First-principles data

Calculations on RuO2/Ru(10-11) with rev-vdW-DF2 (remark: this method missed its lab check on binding energies) yield a harmonic ΔG_ads at 200 °C, 10 Pa of -4.84 eV, a harmonic ΔG_ads at 300 °C, 10 Pa of -4.55 eV and a harmonic ΔG_ads at 400 °C, 10 Pa of -4.27 eV. With optB88-vdW//rev-vdW-DF2, we obtain for adsorbed CH3CH2CH3 on the Mo–Si-terminated t-MoSi2(110) surface (t = tetragonal) (remark: the same calculation in rev-vdW-DF2 missed its lab check on binding energies) a harmonic ΔG_ads at 200 °C, 10 Pa of 0.54 eV, a harmonic ΔG_ads at 300 °C, 10 Pa of 0.76 eV and a harmonic ΔG_ads at 400 °C, 10 Pa of 0.98 eV. Calculations on CH3C(O)CHCCH2/ScSi(010) (Sc/Si-terminated, axis convention c < a < b) with rev-vdW-DF2 (remark: this method missed its lab check on binding energies; the program warned about an electronic state) yield a harmonic ΔG_ads at 200 °C, 10 Pa of -2.23 eV, a harmonic ΔG_ads at 300 °C, 10 Pa of -1.93 eV and a harmonic ΔG_ads at 400 °C, 10 Pa of -1.63 eV. Calculations on CH2CHCCH/Ir(211) with rev-vdW-DF2 (remark: this method missed its lab check on binding energies) yield a harmonic ΔG_ads at 200 °C, 10 Pa of -2.74 eV, a harmonic ΔG_ads at 300 °C, 10 Pa of -2.42 eV and a harmonic ΔG_ads at 400 °C, 10 Pa of -2.11 eV. Calculations on chd adsorbed on N/Ti-terminated TiN(100) (chd: 1,3-cyclohexadiene) with r2SCAN+rVV10//rev-vdW-DF2 (remark: the same calculation in rev-vdW-DF2 missed its lab check on binding energies) yield a harmonic ΔG_ads at 200 °C, 10 Pa of 0.28 eV, a harmonic ΔG_ads at 300 °C, 10 Pa of 0.53 eV and a harmonic ΔG_ads at 400 °C, 10 Pa of 0.78 eV. Calculations on Rh(CH2CHCH2)3/Rh(211) with rev-vdW-DF2 (remark: this method missed its lab check on binding energies; some starts fell apart, so it may be short-lived) yield a harmonic ΔG_ads at 200 °C, 10 Pa of -3.02 eV, a harmonic ΔG_ads at 300 °C, 10 Pa of -2.73 eV and a harmonic ΔG_ads at 400 °C, 10 Pa of -2.45 eV. Calculations on cyclo[CH2CH2CH2CH2CH2] adsorbed on Si-terminated ZrSi2(021) (axes c < a < b) with r2SCAN+rVV10//rev-vdW-DF2 (remark: the same calculation in rev-vdW-DF2 missed its lab check on binding energies) yield a harmonic ΔG_ads at 200 °C, 10 Pa of 0.74 eV, a harmonic ΔG_ads at 300 °C, 10 Pa of 0.97 eV and a harmonic ΔG_ads at 400 °C, 10 Pa of 1.20 eV. Calculations on AlH2Cl adsorbed on the Al-terminated (110) surface of γ-TiAl with optB88-vdW//rev-vdW-DF2 (remark: the same calculation in rev-vdW-DF2 missed its lab check on binding energies; a bond is so stretched that an adsorbate may be little more than its pieces) yield a harmonic ΔG_ads at 200 °C, 10 Pa of -0.74 eV, a harmonic ΔG_ads at 300 °C, 10 Pa of -0.49 eV and a harmonic ΔG_ads at 400 °C, 10 Pa of -0.23 eV. With rev-vdW-DF2, we obtain for SiH4(ads) on IrSi(011) (b < a < c setting) with outermost Si layer (remark: this method missed its lab check on binding energies; some starts fell apart, so it may be short-lived) a harmonic ΔG_ads at 200 °C, 10 Pa of 0.70 eV, a harmonic ΔG_ads at 300 °C, 10 Pa of 0.89 eV and a harmonic ΔG_ads at 400 °C, 10 Pa of 1.06 eV. Calculations on CoCl2 adsorbed on the Si-terminated CoSi2(111) surface with r2SCAN+rVV10//rev-vdW-DF2 (remark: the same calculation in rev-vdW-DF2 missed its lab check on binding energies) yield a harmonic ΔG_ads at 200 °C, 10 Pa of -1.63 eV, a harmonic ΔG_ads at 300 °C, 10 Pa of -1.36 eV and a harmonic ΔG_ads at 400 °C, 10 Pa of -1.09 eV. Calculations on CH3NC(CH3)NCH2 adsorbed on the Ni/Si termination of NiSi(111) with optB88-vdW//rev-vdW-DF2 (remark: the same calculation in rev-vdW-DF2 missed its lab check on binding energies) yield a harmonic ΔG_ads at 200 °C, 10 Pa of -1.69 eV, a harmonic ΔG_ads at 300 °C, 10 Pa of -1.37 eV and a harmonic ΔG_ads at 400 °C, 10 Pa of -1.05 eV. Calculations on SiCl3I/HfSi(210) (Si termination, lattice parameters b < c < a) with optB88-vdW//rev-vdW-DF2 (remark: the same calculation in rev-vdW-DF2 missed its lab check on binding energies; an adsorbate has partly split) yield a harmonic ΔG_ads at 200 °C, 10 Pa of -0.96 eV, a harmonic ΔG_ads at 300 °C, 10 Pa of -0.71 eV and a harmonic ΔG_ads at 400 °C, 10 Pa of -0.46 eV. With optB88-vdW//rev-vdW-DF2, we obtain for SiClI3 surface species on an WSi2(112) slab (tetragonal, Si-terminated) (remark: the same calculation in rev-vdW-DF2 missed its lab check on binding energies; an adsorbate has partly split) a harmonic ΔG_ads at 200 °C, 10 Pa of 0.01 eV, a harmonic ΔG_ads at 300 °C, 10 Pa of 0.27 eV and a harmonic ΔG_ads at 400 °C, 10 Pa of 0.53 eV. With r2SCAN+rVV10//rev-vdW-DF2, we obtain for cod adsorbed on Si-terminated PtSi(011) (axes b < a < c) (cod: 1,5-cyclooctadiene) (remark: the same calculation in rev-vdW-DF2 missed its lab check on binding energies) a harmonic ΔG_ads at 200 °C, 10 Pa of -0.89 eV, a harmonic ΔG_ads at 300 °C, 10 Pa of -0.60 eV and a harmonic ΔG_ads at 400 °C, 10 Pa of -0.32 eV. Calculations on CH2CHOH adsorbed on Mo(110) with RPBE//rev-vdW-DF2 (remark: the same calculation in rev-vdW-DF2 missed its lab check on binding energies) yield a harmonic ΔG_ads at 200 °C, 10 Pa of 0.49 eV, a harmonic ΔG_ads at 300 °C, 10 Pa of 0.77 eV and a harmonic ΔG_ads at 400 °C, 10 Pa of 1.05 eV. With RPBE//rev-vdW-DF2, we obtain for AlH3(N(CH3)3) on Cu(111) (remark: the same calculation in rev-vdW-DF2 missed its lab check on binding energies) a harmonic ΔG_ads at 200 °C, 10 Pa of 0.73 eV, a harmonic ΔG_ads at 300 °C, 10 Pa of 0.99 eV and a harmonic ΔG_ads at 400 °C, 10 Pa of 1.24 eV.